Computed values

| compound | case | theory | remark | result |
|---|---|---|---|---|
| non-crystalline Ga-Zn oxide of metal composition Ga:Zn = 1:1 | O atom (bonded to 1 Ga and 3 Zn at 1.91 to 2.02 Å), quenched structure 8, no defects | r²SCAN with semicore states | such values missed their lab check; a learned potential made the glass | ¹⁷O quadrupolar coupling constant C_Q -2.51 MHz |
| a-InGaZnO (In:Ga:Zn = 2:3:1) | O atom (bonded to 3 Ga; 3.01 Å from the defect) at an O vacancy holding one H (charge +1; as H on metal; the missing O was bonded to 2 In and 2 Ga; nearest metals Ga at 1.9 Å, Ga at 2.2 Å, In at 2.4 Å, In at 2.4 Å and Zn at 3.5 Å) | r²SCAN | such values missed their lab check; a learned potential made the glass | ¹⁷O quadrupolar coupling constant C_Q 5.27 MHz; electric field gradient asymmetry parameter 0.51 |
| non-crystalline In-Ga oxide of metal composition In:Ga = 2:1 | O atom (bonded to 3 In at 2.11 to 2.15 Å), quenched structure 7, no defects | r²SCAN with semicore states | such values missed their lab check; a learned potential made the glass | ¹⁷O quadrupolar coupling constant C_Q 4.97 MHz |
| non-crystalline In-Zn oxide of metal composition In:Zn = 5:1 | O atom (bonded to 3 In and 1 Zn; 3.72 Å from the defect) at an O vacancy (charge +2; the missing O was bonded to 3 In; nearest metals In at 1.9 Å, In at 2.0 Å, In at 2.2 Å, In at 3.7 Å and In at 3.9 Å) | LAK on r²SCAN geometries | such values missed their lab check; a learned potential made the glass | ¹⁷O quadrupolar coupling constant C_Q 2.61 MHz |
| non-crystalline In-Ga oxide of metal composition In:Ga = 1:1 | O atom (of a hydroxyl; neighbours Ga at 1.87 Å (which has 4 O), Ga at 1.88 Å (4 O); H at 1.014 Å; 1.01 Å from the defect) at interstitial H (charge +1; as a hydroxyl; nearest metals Ga at 2.3 Å, Ga at 2.4 Å, Ga at 2.7 Å, Ga at 2.8 Å and In at 2.9 Å) | LAK on r²SCAN geometries | such values missed their lab check; a learned potential made the glass | ¹⁷O quadrupolar coupling constant C_Q 6.55 MHz; electric field gradient asymmetry parameter 0.28 |
| amorphous In-Zn oxide (In:Zn = 1:5) | O atom (bonded to 2 In and 2 Zn at 1.93 to 2.29 Å), defect-free, quenched sample 4 | r²SCAN with semicore states | such values missed their lab check; a learned potential made the glass | ¹⁷O quadrupolar coupling constant C_Q 1.70 MHz |
| non-crystalline In-Zn oxide of metal composition In:Zn = 1:2 | O atom (bonded to 1 In and 3 Zn; 3.64 Å from the defect) at an O vacancy (charge 0; the missing O was bonded to 4 Zn; nearest metals Zn at 1.4 Å, Zn at 1.6 Å, Zn at 1.7 Å, Zn at 2.3 Å and Zn at 3.1 Å) | HSE06 on r²SCAN geometries | such values missed their lab check; a learned potential made the glass | ¹⁷O quadrupolar coupling constant C_Q -1.88 MHz |
| a-InGaZnO (In:Ga:Zn = 1:4:1) | O atom (bonded to 1 In and 2 Ga; 3.86 Å from the defect) at interstitial H (charge +1; as a hydroxyl; nearest metals Ga at 2.4 Å, Ga at 2.4 Å, Ga at 2.8 Å, Zn at 3.0 Å and Ga at 3.1 Å) | LAK on r²SCAN geometries | such values missed their lab check; a learned potential made the glass | ¹⁷O quadrupolar coupling constant C_Q 3.40 MHz |
| non-crystalline In-Ga oxide of metal composition In:Ga = 1:5 | O atom (bonded to 2 In and 2 Ga; 3.99 Å from the defect) at an O vacancy (charge 0; the missing O was bonded to 3 Ga; nearest metals Ga at 1.9 Å, Ga at 2.2 Å, Ga at 2.4 Å, Ga at 2.6 Å and Ga at 3.9 Å) | HSE06 on r²SCAN geometries | such values missed their lab check; a learned potential made the glass | ¹⁷O quadrupolar coupling constant C_Q 1.98 MHz |
| non-crystalline Ga-Zn oxide of metal composition Ga:Zn = 1:5 | O atom (bonded to 1 Ga and 2 Zn; 2.69 Å from the defect) at an O vacancy (charge 0; the missing O was bonded to 2 Ga and 1 Zn; nearest metals Ga at 1.3 Å, Ga at 1.5 Å, Zn at 2.6 Å, Zn at 3.1 Å and Zn at 3.1 Å) | HSE06 on r²SCAN geometries | such values missed their lab check; a learned potential made the glass | ¹⁷O quadrupolar coupling constant C_Q 5.04 MHz |
| a-InGaZnO (In:Ga:Zn = 3:2:1) | O atom (bonded to 3 In and 1 Zn; 2.97 Å from the defect) at an O vacancy (charge 0; the missing O was bonded to 2 In, 1 Ga and 1 Zn; nearest metals Ga at 1.5 Å, In at 2.1 Å, In at 2.6 Å, Zn at 2.9 Å and Zn at 3.0 Å) | LAK on r²SCAN geometries | such values missed their lab check; a learned potential made the glass | ¹⁷O quadrupolar coupling constant C_Q -3.46 MHz |
| a-InGaZnO (In:Ga:Zn = 1:1:4) | O atom (bonded to 2 Ga and 1 Zn at 1.84 to 1.95 Å), quenched structure 5, no defects | r²SCAN with semicore states | such values missed their lab check; a learned potential made the glass; the sign means little, as η is near 1 | ¹⁷O quadrupolar coupling constant C_Q 5.36 MHz |
| amorphous In-Ga-Zn oxide (In:Ga:Zn = 2:1:3) | O atom (bonded to 1 Ga and 3 Zn; 3.88 Å from the defect) at two interstitial H from a split H2 (charge 0; as one H on metal and a hydroxyl; the metals nearest to either H are Zn at 1.7 Å, Zn at 1.8 Å, Zn at 2.2 Å, In at 2.6 Å and In at 2.8 Å) | r²SCAN | such values missed their lab check; a learned potential made the glass | ¹⁷O quadrupolar coupling constant C_Q -1.51 MHz; electric field gradient asymmetry parameter 0.26 |
| a-InGaZnO (In:Ga:Zn = 5:1:3) | O atom (bonded to 3 In and 1 Ga at 2.13 to 2.29 Å), quenched structure 6, no defects | LAK on r²SCAN geometries | such values missed their lab check; a learned potential made the glass | ¹⁷O quadrupolar coupling constant C_Q 2.86 MHz |
| a-InGaZnO (In:Ga:Zn = 1:3:6) | O atom (bonded to 1 Ga and 3 Zn at 1.86 to 2.04 Å), quenched structure 5, no defects | LAK on r²SCAN geometries | such values missed their lab check; a learned potential made the glass | ¹⁷O quadrupolar coupling constant C_Q -1.14 MHz |
| Ga₂O₃ with an amorphous structure | O atom (bonded to 3 Ga; 2.92 Å from the defect) at an O vacancy (charge +2; the missing O was bonded to 3 Ga; nearest metals Ga at 1.6 Å, Ga at 2.0 Å, Ga at 2.1 Å, Ga at 3.6 Å and Ga at 3.6 Å) | HSE06 on r²SCAN geometries | such values missed their lab check; a learned potential made the glass; includes a lasting rearrangement of the glass | ¹⁷O quadrupolar coupling constant C_Q 6.30 MHz |